DFT results

compound & system & functional & remark & initial-state gallium 1s core-electron binding energy minus its mean value in the film without defects [eV] & Ga 1s binding energy shift in the initial-state approximation, relative to the same atom without the defect [eV] \\
\hline
amorphous 3:1:1 indium-gallium-zinc oxide & Ga atom (with a share of the trapped electrons; neighbours O at 1.86, 1.93 and 1.95 Å; nearest metal In at 2.69 Å; 2.95 Å from the defect) at interstitial H (charge -1; as a hydroxyl; nearest metals In at 2.4 Å, In at 2.5 Å, In at 2.9 Å, Ga at 2.9 Å and Ga at 3.3 Å) & DFT-r2SCAN & not checked against measurements; a learned potential made the glass; metals trap two of the electrons, and in HSE06 such forms are almost never as stable as charge +1; without the cell's charged background, about 0.2 eV higher per unit of positive charge; with the core hole its sign may differ & 0.25 & -0.07 \\
amorphous 3:1:2 indium-gallium-zinc oxide & Ga atom (bonded to 5 O; 3.14 Å from the defect) at interstitial H (charge -1; as H on metal; nearest metals Zn at 1.6 Å, Zn at 1.7 Å, Ga at 3.1 Å, In at 3.3 Å and In at 3.3 Å) & DFT-r2SCAN & not checked against measurements; a learned potential made the glass; usually not the lowest form at this charge; without the cell's charged background, about 0.2 eV higher per unit of positive charge; with the core hole its sign may differ & -0.01 & -0.06 \\
amorphous InGaZnO4 & Ga atom (bonded to 4 O; 3.75 Å from the defect) at an O vacancy holding one H (charge -1; as H on metal; the missing O was bonded to 3 In and 1 Ga; nearest metals Ga at 2.0 Å, Ga at 2.2 Å, In at 2.3 Å, In at 2.3 Å and In at 2.9 Å) & DFT-r2SCAN & not checked against measurements; a learned potential made the glass; metals trap two of the electrons, and in HSE06 such forms are almost never as stable as charge +1; includes a lasting rearrangement of the glass; without the cell's charged background, about 0.2 eV higher per unit of positive charge; with the core hole its sign may differ & 0.07 & 0.15 \\
amorphous ternary oxide containing indium and gallium in a mole ratio of 1 to 5 & Ga atom (bonded to 4 O; 2.52 Å from the defect) at interstitial H (charge -1; as a hydroxyl; nearest metals Ga at 2.5 Å, In at 2.5 Å, Ga at 2.5 Å, Ga at 2.8 Å and In at 2.9 Å) & DFT-r2SCAN & not checked against measurements; a learned potential made the glass; metals trap two of the electrons, and in HSE06 such forms are almost never as stable as charge +1; without the cell's charged background, about 0.2 eV higher per unit of positive charge; with the core hole its sign may differ & -0.32 & 0.08 \\
amorphous In-Ga-Zn oxide (In:Ga:Zn = 1:4:1) & Ga atom (bonded to 4 O; 3.15 Å from the defect) at interstitial H (charge -1; as H on metal; nearest metals Ga at 1.6 Å, Ga at 2.9 Å, Ga at 3.1 Å, In at 3.2 Å and In at 3.2 Å) & DFT-r2SCAN & not checked against measurements; a learned potential made the glass; usually not the lowest form at this charge; includes a lasting rearrangement of the glass; without the cell's charged background, about 0.2 eV higher per unit of positive charge; with the core hole its sign may differ & -0.12 & -0.28 \\
amorphous In-Ga oxide (In:Ga = 1:1) & Ga atom (bonded to 5 O; to 4 O without the defect; 3.80 Å from the defect) at interstitial H (charge -1; as a hydroxyl; nearest metals In at 2.4 Å, In at 2.5 Å, Ga at 2.8 Å, In at 2.9 Å and In at 3.0 Å) & DFT-r2SCAN & not checked against measurements; a learned potential made the glass; it may ionize in a larger cell; metals trap two of the electrons, and in HSE06 such forms are almost never as stable as charge +1; includes a lasting rearrangement of the glass; without the cell's charged background, about 0.2 eV higher per unit of positive charge; with the core hole its sign may differ & 0.07 & -0.21 \\
amorphous 2:1:1 indium-gallium-zinc oxide & Ga atom (bonded to 5 O; 3.30 Å from the defect) at an O vacancy (charge 0; the missing O was bonded to 3 In; nearest metals In at 1.7 Å, In at 1.9 Å, In at 2.3 Å, In at 3.1 Å and Ga at 3.3 Å) & DFT-r2SCAN & not checked against measurements; a learned potential made the glass; with the core hole its sign may differ & 0.15 & -0.05 \\
amorphous ternary oxide containing gallium and zinc in a mole ratio of 5 to 1 & Ga atom (bonded to 4 O; 2.66 Å from the defect) at interstitial H (charge -1; as a hydroxyl; nearest metals Ga at 2.3 Å, Zn at 2.4 Å, Ga at 2.5 Å, Ga at 2.6 Å and Ga at 2.7 Å) & DFT-r2SCAN & not checked against measurements; a learned potential made the glass; metals trap two of the electrons, and in HSE06 such forms are almost never as stable as charge +1; includes a lasting rearrangement of the glass; without the cell's charged background, about 0.2 eV higher per unit of positive charge; with the core hole its sign may differ & 0.26 & -0.05 \\
amorphous Ga2O3 & Ga atom (bonded to 4 O; 2.97 Å from the defect) at interstitial H (charge -1; as H on metal; nearest metals Ga at 1.6 Å, Ga at 2.8 Å, Ga at 2.9 Å, Ga at 3.0 Å and Ga at 3.2 Å) & DFT-r2SCAN & not checked against measurements; a learned potential made the glass; usually not the lowest form at this charge; without the cell's charged background, about 0.2 eV higher per unit of positive charge; with the core hole its sign may differ & 0.52 & 0.00 \\
amorphous ternary oxide containing indium and gallium in a mole ratio of 1 to 2 & Ga atom (bonded to 5 O; 3.46 Å from the defect) at an O vacancy holding one H (charge +1; as H on metal; the missing O was bonded to 1 In and 3 Ga; nearest metals Ga at 2.1 Å, Ga at 2.1 Å, In at 2.2 Å, Ga at 2.4 Å and Ga at 3.2 Å) & DFT-r2SCAN & not checked against measurements; a learned potential made the glass; without the cell's charged background, about 0.2 eV higher per unit of positive charge; with the core hole its sign may differ & 0.12 & 0.07 \\
amorphous In-Ga-Zn oxide (In:Ga:Zn = 1:2:1) & Ga atom (bonded to 4 O; 3.18 Å from the defect) at interstitial H (charge +1; as a hydroxyl; nearest metals Ga at 2.3 Å, Zn at 2.4 Å, Ga at 2.5 Å, Zn at 2.7 Å and Ga at 2.9 Å) & DFT-r2SCAN & not checked against measurements; a learned potential made the glass; without the cell's charged background, about 0.2 eV higher per unit of positive charge; with the core hole its sign may differ & -0.04 & 0.23 \\
amorphous ternary oxide containing indium and gallium in a mole ratio of 3 to 1 & Ga atom (neighbours O at 1.80, 1.85 and 1.88 Å; H at 1.58 Å; nearest metal In at 2.99 Å; 1.58 Å from the defect) at an O vacancy holding one H (charge -1; as H on metal; the missing O was bonded to 1 In and 2 Ga; nearest metals Ga at 1.8 Å, In at 2.0 Å, Ga at 2.7 Å, Ga at 3.0 Å and Ga at 3.5 Å) & DFT-r2SCAN & not checked against measurements; a learned potential made the glass; it may ionize in a larger cell; metals trap two of the electrons, and in HSE06 such forms are almost never as stable as charge +1; without the cell's charged background, about 0.2 eV higher per unit of positive charge; with the core hole its sign may differ & -0.02 & 0.35 \\
amorphous 1:3:2 indium-gallium-zinc oxide & Ga atom (bonded to 5 O; to 4 O without the defect; 2.45 Å from the defect) at interstitial H (charge -1; as a hydroxyl; nearest metals Zn at 2.3 Å, Ga at 2.4 Å, Ga at 2.4 Å, In at 2.8 Å and In at 3.2 Å) & DFT-r2SCAN & not checked against measurements; a learned potential made the glass; metals trap two of the electrons, and in HSE06 such forms are almost never as stable as charge +1; includes a lasting rearrangement of the glass; without the cell's charged background, about 0.2 eV higher per unit of positive charge; with the core hole its sign may differ & 0.41 & 0.19 \\
amorphous 2:2:1 indium-gallium-zinc oxide & Ga atom (bonded to 4 O; 3.71 Å from the defect) at interstitial H (charge -1; as H on metal; nearest metals In at 1.9 Å, In at 2.0 Å, Ga at 2.8 Å, Ga at 3.0 Å and In at 3.3 Å) & DFT-r2SCAN & not checked against measurements; a learned potential made the glass; usually not the lowest form at this charge; without the cell's charged background, about 0.2 eV higher per unit of positive charge; with the core hole its sign may differ & -0.14 & 0.05 \\
amorphous In-Ga-Zn oxide (In:Ga:Zn = 2:1:2) & Ga atom (bonded to 4 O; 3.19 Å from the defect) at interstitial H (charge -1; as H on metal; nearest metals Ga at 1.6 Å, Ga at 2.1 Å, Zn at 2.9 Å, Ga at 3.2 Å and Ga at 3.2 Å) & DFT-r2SCAN & not checked against measurements; a learned potential made the glass; usually not the lowest form at this charge; without the cell's charged background, about 0.2 eV higher per unit of positive charge; with the core hole its sign may differ & -0.05 & -0.02 \\
amorphous In-Ga-Zn oxide (In:Ga:Zn = 2:3:1) & Ga atom (bonded to 5 O; 3.56 Å from the defect) at an O vacancy (charge +2; the missing O was bonded to 1 In and 2 Ga; nearest metals In at 2.1 Å, Ga at 2.3 Å, Ga at 2.5 Å, Ga at 2.6 Å and Ga at 3.5 Å) & DFT-r2SCAN & not checked against measurements; a learned potential made the glass; without the cell's charged background, about 0.2 eV higher per unit of positive charge; with the core hole its sign may differ & -0.37 & 0.15 \\
amorphous 1:3:6 indium-gallium-zinc oxide & Ga atom (bonded to 4 O; 3.54 Å from the defect) at an O vacancy (charge 0; the missing O was bonded to 1 In, 1 Ga and 1 Zn; nearest metals Ga at 1.7 Å, In at 1.8 Å, Zn at 2.5 Å, Zn at 3.3 Å and Zn at 3.5 Å) & DFT-r2SCAN & not checked against measurements; a learned potential made the glass; with the core hole its sign may differ & -0.39 & 0.10 \\